{"formula": "methylated amorphous SiO2 (a model of SiOCH), with 2.8 Si-CH3 and 1.4 OH per nm², carrying the product of O-H* + Ru(dmbd)(CO)3 → O-Ru(CO)3(dmbd·H)*", "case": "reaction Ru(CO)3(dmbd·H)* + H2 → RuH(CO)3* + dmbd·H2, surface cell area 1.45 nm², p = 10 Pa", "xc": "transition-state theory on optB88-vdW//r2SCAN+rVV10", "remark": "not checked against measurements; one patch of a glass that a learned potential made; the slab may have a lower form", "Arrhenius activation energy of the gaseous product's desorption step, 250 °C [eV]": 0.87, "lg(k_des/s⁻¹) for gaseous product desorption, T = 250 °C": 8.9}
{"formula": "dissociative ionization of gaseous CuCl(CO) to CuCl⁺ + CO + 2e⁻ by electron impact", "xc": "ωB97M-V//ωB97X-D3(BJ)", "remark": "not checked against measurements; unsure, as CCSD(T) disagrees", "thermochemical threshold at 0 K [eV]": 11.64}
{"formula": "fluorinated m-HfO2(-111) slab with F coverage of 18.3 nm⁻²", "case": "one impact of a neutral 35 eV Ar atom, incident along the normal, aimed at a point 0.1 Å from the middle of the widest gap between the top atoms, on a line that passes 1.73 Å from F 1.0 Å above the top and 1.85 Å from F 0.3 Å above the top, slab at 0 K", "xc": "r2SCAN molecular dynamics", "remark": "not checked against measurements; one trajectory, not a mean", "E_kin(reflected Ar) [eV]": 10.91, "final-to-initial energy ratio of scattered Ar [%]": 31.2, "final polar angle of the scattered Ar atom relative to the surface normal [°]": 20, "Ar scattering angle on reflection (0 = undeflected) [°]": 160}
{"formula": "the reaction Ir(MeCp)* → Ir(cyclo[C(CH2)CHCHCHCH])* + H* on Ir(111)", "xc": "harmonic transition-state theory on rev-vdW-DF2", "remark": "this method missed its lab check on barriers; the barrier may be too low, as DFT didn't follow the whole path", "log10 of the forward rate constant in s⁻¹ at 200 °C": 3.4, "log10 of the forward rate constant in s⁻¹ at 300 °C": 4.9, "log10 of the forward rate constant in s⁻¹ at 400 °C": 6.0, "base-10 logarithm of the per-site reverse rate constant in s⁻¹ at 300 °C and unit coverages": 5.9}